According to r2SCAN+rVV10, initially clean wurtzite ZnO (101̄0) with 0.7 O per nm² replaced by F at 2 F per O (cell area 1.34 nm²) (remark: from a provisional projection) has a mean F-Zn ICOHP (added F bonded to 3 Zn) of -1.18 eV and a mean F-Zn bond order ICOBI (added F bonded to 3 Zn) of 0.12.